Q: What does r2SCAN give for CaLa2Ir2 (P4/mbm)?
A: The ⟨ε$_2$^inter⟩ (800–2500 nm) is 37.

Task: estimate the r²SCAN+rVV10 result for ordered Sn$_{0.8}$Ge$_{0.2}$Se (I4, tetragonal).
Answer: calculated smallest same-k valence-to-conduction gap with SOC 0.30 eV

Task: estimate the r²SCAN+rVV10 result for CsAgI$_2$ (I4/mcm, tetragonal).
Answer: energy offset between the first and second valence bands 0.00 eV

Q: What does r²SCAN+rVV10 give for C$_{20}$H$_{14}$N$_4$O$_4$ (P$\bar{1}$, triclinic)?
A: The energy offset between the first and second valence bands is 0.95 eV.

Task: estimate the r2SCAN result for Ce$_2$NHCl$_2$ (Ibam, orthorhombic).
Answer: ΔH$_f$ -2.04 eV/atom

Q: What does r²SCAN+rVV10 give for Cs2PdI2Br4 (#139)?
A: The effective mass of electrons is 0.19 m₀.

Q: What does r2SCAN give for FeCoGeSi (P21)?
A: The ρ × λ (worst axis) is 39.1 ×10⁻¹⁶ Ω m² and the transport spin polarization is 55 %.

Q: What does r2SCAN give for La$_2$Ni$_{15}$Au$_2$ (R$\bar{3}$m, rhombohedral)?
A: The occupation n_5d per La atom is 2.5, the centre of gravity of the occupied La 5d states with respect to the Fermi energy is -2.91 eV, the occupation n_4f per La atom is 0.2, the centre of gravity of the occupied La 4f states with respect to the Fermi energy is -1.90 eV, the occupation n_3d per Ni atom is 8.8 and the centre of gravity of the occupied Ni 3d states with respect to the Fermi energy is -1.90 eV.

Q: What does r²SCAN shifted to the HSE06 gap give for Mg4PuN5 (I4/m)?
A: The ordinary refractive index at 589 nm is 3.11 and the refractive index n in the crystallographic c direction at λ = 589 nm is 3.09.

Task: estimate the r2SCAN result for La$_4$RhPt$_3$ (Pmm2, orthorhombic).
Answer: average net Bader charge per La atom 1.45 e, average net Bader charge per Rh atom -1.32 e and average net Bader charge per Pt atom -1.50 e

Task: estimate the r²SCAN+rVV10 result for C22H36CdN6O10S4 (P-1).
Answer: energy offset between the first and second valence bands 0.05 eV

Task: estimate the r²SCAN+rVV10 result for CrSbSe$_3$ (Pnma, orthorhombic).
Answer: average net Bader charge per Cr atom 1.25 e, average net Bader charge per Sb atom 1.01 e and average net Bader charge per Se atom -0.75 e

Task: estimate the r2SCAN result for Rb$_2$Li$_2$SnO$_4$ (C2/m, monoclinic).
Answer: mean Rb Bader volume 21.9 Å³, mean Li Bader volume 2.8 Å³, mean Sn Bader volume 10.7 Å³ and mean O Bader volume 15.6 Å³

Task: estimate the r²SCAN+rVV10 shifted to the HSE06 gap result for C$_{10}$H$_{10}$Cl$_2$HgN$_6$O$_2$ (P$\bar{1}$, triclinic).
Answer: direct absorption onset at α = 1 μm⁻¹ 3.77 eV, calculated energy difference ΔE (absorption onset minus band gap) 0.26 eV, direct absorption onset at α = 10 μm⁻¹ 4.59 eV, direct absorption coefficient at 589 nm 0.00 per μm and maximum theoretical PV efficiency for a 0.5-micrometer-thick absorber (direct absorption only) 0.5 %

Task: estimate the r2SCAN result for ordered SrPt$_2$Ga$_{1.5}$Al$_{0.5}$ (P$\bar{4}$m2, tetragonal).
Answer: shear modulus μ 14.9 GPa, elastic modulus 42.5 GPa, Poisson ratio 0.43, ρ 10.1 g/cm3, inverse volume compressibility 88.1 GPa and Ranganathan–Ostoja-Starzewski anisotropy index 27

Q: What does r2SCAN give for Mg$_4$Ni (I4/m, tetragonal)?
A: The atomic volume is 18.6 Å³/atom.

Q: What does r²SCAN + spin-orbit coupling give for MgAl$_2$O$_4$ (R3m, rhombohedral)?
A: The spin-orbit-induced spin splitting in the valence band is 0.00 meV and the SOC-induced conduction-band spin splitting is 0.00 meV.

Task: estimate the r2SCAN result for Sr2MnPd3As4 (P-4m2).
Answer: atomic volume 20.2 Å³/atom

Q: What does r2SCAN give for Mo3Cr5 (Cmmm)?
A: The ρ × λ (worst axis) is 16.8 ×10⁻¹⁶ Ω m² and the transport spin polarization is 5 %.

Task: estimate the r²SCAN+U result for MnNbO$_4$ (P2/c, monoclinic) (remark: elastically unstable).
Answer: single-crystal elastic constant C11 260 GPa, single-crystal elastic constant C12 151 GPa, single-crystal elastic constant C13 150 GPa, single-crystal elastic constant C22 262 GPa, single-crystal elastic constant C23 125 GPa and single-crystal elastic constant C33 385 GPa

Task: estimate the r²SCAN+U+rVV10 result for Li$_3$MnBr$_6$ (P2$_1$/c, monoclinic).
Answer: ΔH$_f$ -1.34 eV/atom

Experimentally, Si (3-layer polytype, Fd-3m) has a Debye temperature of 625 K (calorimetric, fitted where Cm = half of 3R). Experimentally, Si (Fd-3m) has a longitudinal speed of sound of 9 km/s (293 K) and a transverse speed of sound of 5.84 km/s (approximate).
Task: estimate the r2SCAN result for Si (P222$_1$, orthorhombic).
Answer: B/G ratio 1.51, longitudinal acoustic velocity 8.68 km s⁻¹, v$_t$ 5.14 km s⁻¹, v$_m$ 5.70 km s⁻¹, Θ$_D$ 617 K and theoretical minimum κ$_L$ 1.4 W m-1 K-1

Q: What does r2SCAN give for HfNi2Pt (P4/mmm)?
A: The occupation n_5d per Hf atom is 3.1, the centre of gravity of the occupied Hf 5d states with respect to the Fermi energy is -4.15 eV, the occupation n_3d per Ni atom is 8.9, the centre of gravity of the occupied Ni 3d states with respect to the Fermi energy is -2.50 eV, the occupation n_5d per Pt atom is 8.9 and the centre of gravity of the occupied Pt 5d states with respect to the Fermi energy is -4.80 eV.

Q: What does r2SCAN give for Ba2Pt3ZnSi4 (P-4m2)?
A: The density of electronic states at ε$_F$ is 0.44 per eV per atom.

Task: estimate the r²SCAN shifted to the HSE06 gap result for AuCrS2 (#160).
Answer: n$_∞$ 3.24, optical permittivity ε$_{opt}$ 10.5, refractive index at a wavelength of 589 nm 3.99, double refraction at long wavelengths 0.333, birefringence (λ = 589 nm) 0.638 and direct absorption onset at α = 1 μm⁻¹ 2.25 eV

Q: What does r2SCAN give for Li$_2$MnS$_3$ (C2/m, monoclinic)?
A: The density-of-states mass of conduction electrons is 2.4 m₀, the effective density of states for electrons at T = 300 K is 9.4e+19 per cm³, the splitting between the lowest CB and the next like-spin CB is 0.06 eV, the hole effective mass is 0.91 m₀, the density-of-states mass m$_d$* for holes is 1.4 m₀ and the N$_v$ at 300 K is 4e+19 per cm³.

Task: estimate the r2SCAN result for Na$_3$EuF$_7$ (Cm, monoclinic).
Answer: Eu–F nearest-neighbor distance 2.16 angstrom and Na–F nearest-neighbor distance 2.27 angstrom

Task: estimate the r2SCAN result for TaPt$_8$Zn$_2$ (C2/m, monoclinic).
Answer: ρ × λ (worst axis) 21.1 ×10⁻¹⁶ Ω m²

Q: What does r2SCAN give for VRh$_2$Zn (Fm$\bar{3}$m, cubic)?
A: The site-resolved magnetic moment (Rh) is 0.11 μ_B.

Task: estimate the r2SCAN result for MgPt$_5$Te (P4/mmm, tetragonal).
Answer: Fermi-level DOS including spin-orbit effects 0.18 per eV per atom

Task: estimate the r2SCAN result for Y$_2$Ir$_4$AlSn$_3$ (P$\bar{4}$m2, tetragonal).
Answer: ratio of absorption cross-section to particle volume for a small sphere suspended in water at wavelengths of 400 to 700 nm 18 μm²/μm³ and ratio of absorption cross-section to particle volume for a small sphere suspended in water at wavelengths of 700 to 1350 nm 6.5 μm²/μm³

Task: estimate the r2SCAN result for Ca3SiN3F (C2/c).
Answer: mean Ca Bader volume 12.5 Å³, mean Si Bader volume 3.2 Å³, mean N Bader volume 17.6 Å³ and mean F Bader volume 15.8 Å³